When Nb substituting for Sc in Sc2C (P-3m1) (1 in 18) is calculated with DFT (PBEsol), the ΔE_sub is 0.15 eV.